DFT results

According to PBEsol on r2SCAN+rVV10 geometries, a free-standing (011) film of 8 cation layers cut from polar orthorhombic (Pca21) ZrO2 (polar axis c, with 3 × (O replaced by NH) on each face per 38 Å² cell) (remark: not checked against measurements; includes the effect of the field from its faces' net charge; it may have no barrier to the lower form; only metastable) has an excess energy normalised to surface area, averaged over both sides, taking the crystal and free NH$_3$ and H$_2$O at 0 K as zero of 2.732 J m-2 and a total energy referenced to the monoclinic (P21/c) bulk crystal and isolated NH$_3$ and H$_2$O at T = 0 K of 858.7 meV per cation.

At the LDA on r2SCAN+rVV10 geometries level, a slab model of the orthorhombic Pca21 Hf$_{0.5}$Zr$_{0.5}$O$_2$ (101) surface (free-standing, 8 cation layers) (polarization along c, alternating Hf/Zr cation planes, biaxially strained by +1.5%, bare surfaces) (remark: not checked against measurements; includes the effect of the field from its faces' net charge; it may have no barrier to the lower form; only metastable) shows a (E$_{slab}$ − N·E$_{bulk}$)/(2A), with E$_{bulk}$ at the same strain as the slab of 1.929 J m-2 and a ΔE vs. unstrained bulk m-phase (P21/c) of 649.6 meV per cation.